Q: What does HSE06 ΔSCF on r2SCAN+rVV10 geometries give for a C atom (in a molecule with no bond to the surface; bonded to 2 H, N and C; one of 2 alike) of intact adsorbed trimethyl(pyrrolidino)silane on α-cristobalite SiO$_{2}$(101) slab with single (Q3) silanols at a coverage of 4.9 nm⁻² (coverage = 0.61/nm2) (remark: not checked against measurements)?
A: The core-level C 1s binding-energy shift (relative to C bonded to 2 H, N and C in gaseous SiMe3(NC4H8)) is 0.21 eV.